Calculated properties

* CoPtNi6Si8 (space group Pm): r²SCAN (remark: doubtful: it includes the strain energy of another functional's geometry) formation energy from the elements -0.5 eV per atom
* SrGeH6 (space group Fm-3m): SevenNet-0 (machine-learned potential) formation energy from the elements -0.1 eV per atom
* MgTi2B6 (space group P6/mmm): SCAN (remark: doubtful: it includes the strain energy of another functional's geometry) formation energy from the elements -0.7 eV per atom
* Ta3Co4Al (space group P4/mmm): r²SCAN formation energy from the elements -0.2 eV per atom
* Ag2ZnSiS2Se2 (space group C2): HSE (remark: doubtful: it includes the strain energy of another functional's geometry) formation energy from the elements -0.5 eV per atom
* CsSiH (space group P21/m): RPA@r2SCAN (remark: doubtful: it includes the strain energy of another functional's geometry) formation energy from the elements -0.1 eV per atom
* Ge2CdBr6 (space group P-31m): mBEEF (remark: doubtful: it includes the strain energy of another functional's geometry) formation energy from the elements -0.8 eV per atom
* Ti5Ir (space group C2/m): PET-MAD-S 1.6 (machine-learned potential) formation energy from the elements -0.4 eV per atom
* Y4PtAl3 (space group Pmm2): MACE-MPA-0 (machine-learned potential) formation energy from the elements -0.6 eV per atom
* AuInF5 (space group P4/n): r2SCAN+D3(BJ)-ATM+SOC (remark: doubtful: it includes the strain energy of another functional's geometry) formation energy from the elements -1.8 eV per atom
* SrMgF4 (strontium magnesium fluoride) (space group Cmcm): HSE formation energy from the elements -3.8 eV per atom
* Sn2ZrSe5Te (space group P3m1): LDA (remark: doubtful: it includes the strain energy of another functional's geometry) formation energy from the elements -0.6 eV per atom
* Pb2HgS2Cl2 (space group C2/m): HSE formation energy from the elements -0.7 eV per atom
* Rh7Ag (space group Fm-3m): PET-OMat-S (machine-learned potential) formation energy from the elements 0.1 eV per atom
* Ni3Cu5 (space group P4mm): vdW-DF-cx (remark: doubtful: it includes the strain energy of another functional's geometry) formation energy from the elements 0.0 eV per atom
* 2H-silicon carbide (space group P63mc), wurtzite-type initial configuration: MACE-MPA-0 (machine-learned potential) formation energy from the elements -0.3 eV per atom; vs experiment: SiC (phase not stated): formation enthalpy -65.3 kJ/mol (298 K)
* Ti4NiRh (space group P4/mmm): GGA-PBEsol formation energy from the elements -0.5 eV per atom
* CeFeC2 (space group Cc): LDA formation energy from the elements -0.3 eV per atom
* Sc3FeO6 (space group Cmc21), FM state: WC (remark: doubtful: it includes the strain energy of another functional's geometry) formation energy from the elements -3.2 eV per atom
* InB3AsPSb2 (space group I212121): r²SCAN formation energy from the elements 0.2 eV per atom
* CoNi2In3 (space group P-3m1): LDA (remark: doubtful: it includes the strain energy of another functional's geometry) formation energy from the elements 0.0 eV per atom
* Pb2ScBiSn2O9 (space group Cmmm): GGA-PBEsol formation energy from the elements -1.7 eV per atom
* Co2CuPtPd2Si6 (space group Pm): r²SCAN (remark: doubtful: the cells may differ in a second way, such as a distortion that only some of them made, so their differences needn't come from the stated change) formation energy from the elements -0.3 eV per atom
* Pt3Ni3Mg2 (space group Pmmm): GGA-PBEsol formation energy from the elements -0.4 eV per atom
* AlB4N5 (space group I-4m2): r²SCAN formation energy from the elements -1.2 eV per atom
* Ca3MgC4N8 (space group R-3m): r²SCAN formation energy from the elements -1.0 eV per atom
* Y2MnIr4As3 (space group P-4m2): GGA-PBEsol (remark: not the ground state) formation energy from the elements -0.7 eV per atom
* InAl7As7Bi (space group Cm): HSE formation energy from the elements -0.5 eV per atom
* AlSnSb (space group P-3m1): MACE-MPA-0 (machine-learned potential) formation energy from the elements 0.0 eV per atom
* Ga5Al2As4Bi3 (space group R3m): OFR2 (remark: doubtful: it includes the strain energy of another functional's geometry) formation energy from the elements -0.2 eV per atom
* Co6In2SnSb (space group P-6m2): BLYP (remark: doubtful: it includes the strain energy of another functional's geometry) formation energy from the elements 0.4 eV per atom
* Rh3Ni3Cu2Al8 (space group P4/mmm): BEEF-vdW formation energy from the elements -0.7 eV per atom